- Na2Pd3O4 [Immm, orthorhombic]: r2SCAN max. phonon frequency 607 cm⁻¹, maximum longitudinal phonon frequency at the Gamma point 607 cm⁻¹, mean phonon frequency 314 cm⁻¹, equivalent Debye temperature for the first phonon frequency moment 602 K, largest phonon band gap 11 cm⁻¹, ZPE 58.3 meV atom⁻¹
- Ba3Ga2O6 [I4/mmm, tetragonal], holes in the valence band: r2SCAN+SOC thermoelectric power (TEP) at 900 K with doping of 1e+18 per cubic centimetre 752 uV/K, thermoelectric power (TEP) at 900 K with doping of 1e+19 per cubic centimetre 558 uV/K, thermoelectric power (TEP) at 900 K with doping of 1e+20 per cubic centimetre 362 uV/K, thermoelectric power (TEP) at 900 K with doping of 1e+21 per cubic centimetre 180 uV/K